DFT results

tetragonal bismuthyl iodide, based on the r²SCAN-rVV10 crystal structure
functional: QSGW
theoretical band gap Eg: 2.9 eV
expt.: band gap = 1.78 eV (p-type)

Nb₄AlC₃ MAX phase
functional: PBE+D3
formation enthalpy: -0.6 eV atom⁻¹

CdI2-type titanium(II) chloride
functional: rev-vdW-DF2
V/N: 19 Å^3/atom

B2 MgAg
functional: vdW-DF3-opt2
lattice parameter a: 3.302 Å
expt.: a = 3.287 Å (CsCl type (B2))